Simulation summary

Within HSE06-D3(BJ)//r2SCAN+rVV10, the etch step (*O)3SiBr + H2O(g) → (*O)3Si(OH) + HBr(g) (H2O replacing Br) on α-cristobalite SiO2(101) surface with 4.9 single silanols/nm² (in-plane cell area of 1.63 nm²) (remark: not checked against measurements) is found to have a ΔE_ads prior to reaction (< 0 when bound) of -0.60 eV, an E(separated products) − E(separated reactants) of -0.13 eV, a ΔE_rxn from isolated reactants to adsorbed products (before desorption) of -0.56 eV and an E_des of the gaseous product of 0.42 eV. Within r2SCAN+rVV10, the reaction SiH3Cl(g) → SiH2Cl* + H* (dissociative adsorption) at two neighbouring atoms of a step's edge (bare Si and bare Si) on otherwise H-covered Si(001)-2×1 with unrebonded SB steps (4.73 nm² cell) (remark: not checked against measurements) is found to have an adsorption energy of the reactant before it reacts (negative values mean binding) of -0.29 eV and a product energy referenced to the separated reactants of -2.37 eV.